Q: What does WC give for TaIrSi (space group F-43m)?
A: The hole mass (harmonic mean over directions) is 0.700 m_e.

Q: What does rVV10 give for HfZrPt₂S₈ (space group C2/m, No. 12) (remark: doubtful)?
A: The hole mass (harmonic mean over directions) is 0.878 m_e.

Task: estimate the TASK result for Lu₂TaBiO₈ (space group C2, No. 5).
Answer: hole mass (harmonic mean over directions) 2.057 m_e

Q: What does DFT-PBEsol give for BeMgSn₂P₄ (space group I4̄2m, No. 121)?
A: The hole mass (harmonic mean over directions) is 0.215 m_e, the shear modulus (Hill average) is 36.37 GPa, the Young's modulus (Hill average) is 93.00 GPa, the elastic constant C11 is 110.0 GPa and the elastic constant C12 is 52.90 GPa.